## H in bcc Mo (at the Σ13 (510)[001] STGB), interstitial, 1.32 solute atoms/nm²
LAK + Landauer transport results
remark: the same calculation in r2SCAN missed its lab check on pure metals' clean boundaries; may not be converged
impurity-induced excess boundary resistance (resistance × area): -0.041 fΩ m²
AR: 0.584 fΩ m²
R̄: 41.0 %
Landauer conductance per unit cross-sectional area: 0.7025 ×10¹⁵ S/m²

## hcp Ru (10-11)[1-210] symmetrical tilt grain boundary containing Zn, substitutional solute on the Ru site, 2.53 atoms nm⁻²
r²SCAN + Landauer transport results
remark: this method missed its lab check on pure metals' clean boundaries; may not be converged
impurity-induced excess boundary resistance (resistance × area): 0.262 fΩ m²
AR: 0.547 fΩ m²
R̄: 47.0 %
Landauer conductance per unit cross-sectional area: 0.8601 ×10¹⁵ S/m²